First-principles data

| Compound | Space group | lab value | Functional | Result |
|---|---|---|---|---|
| MnO$_{21}$P$_6$Ta$_2$ | P2$_1$/c | - | r2SCAN+U | hole effective density of states (Nv) at 300 K 1.1e+21 cm^-3; VB1–VB2 splitting in the spin channel of the VBM 0.00 eV; depth of the opposite-spin valence-band top below the VBM 2.26 eV |
| P$_4$Rh$_4$Sc$_3$ | Immm | - | r²SCAN | reflectance (λ = 450 nm) 49 %; reflectance (λ = 550 nm) 49 %; reflectance (λ = 633 nm) 46 %; reflectance (λ = 650 nm) 45 % |
| IKO$_6$Sb$_4$ | P6/mmm | - | r2SCAN shifted to the HSE06 gap | optical absorption edge at 1 μm⁻¹ (direct transitions only) 3.86 eV; calculated absorption onset relative to the band gap 0.51 eV; optical absorption edge at 10 μm⁻¹ (direct transitions only) 3.91 eV; direct absorption coefficient at 589 nm 0.00 per μm; ideal PCE at 0.5 μm absorber thickness (direct transitions only) 0.2 % |
| MoNbTa | I4mm | - | r²SCAN | Ta 5d electron count per atom (filled states) 3.9; DOS-weighted average of E − E$_F$ over occupied Ta 5d states -1.90 eV; Nb 4d electron count per atom (filled states) 4.2; DOS-weighted average of E − E$_F$ over occupied Nb 4d states -1.88 eV; Mo 4d electron count per atom (filled states) 5.3; DOS-weighted average of E − E$_F$ over occupied Mo 4d states -1.93 eV |
| Br$_3$Li$_6$N | P2$_1$/c | - | r²SCAN | Pugh ratio (K/G) 2.03; longitudinal wave velocity 3.93 km s⁻¹; shear sound velocity 2.14 km s⁻¹; Debye-averaged speed of sound 2.39 km s⁻¹; characteristic Debye temperature Θ 273 K; κ$_L$,min 0.67 W m⁻¹ K⁻¹ |
| AgCu$_5$Pt$_4$ | Pmmm | - | r²SCAN | imaginary part of the dielectric constant due to interband transitions at 0.5 eV 61; imaginary part of the dielectric constant due to interband transitions at 0.75 eV 34; imaginary part of the dielectric constant due to interband transitions at 1 eV 27; imaginary part of the dielectric constant due to interband transitions at 1.25 eV 25; imaginary part of the dielectric constant due to interband transitions at 1.5 eV 23; imaginary part of the dielectric constant due to interband transitions at 2 eV 18 |
| fluorite-type BaF$_2$ | - | smallest direct gap = 11.0 eV (fluorite, single crystal, Γ15-Γ1 interband transition, above exciton peak, reflection spectra), band gap = 10.5 eV | HSE | calculated lowest direct bandgap 8.87 eV; calculated energy gap including spin-orbit interaction 8.75 eV |
| Al$_4$Ge$_2$Y$_3$ | C2/m | - | r²SCAN | DOS at E$_F$ 0.29 per eV per atom |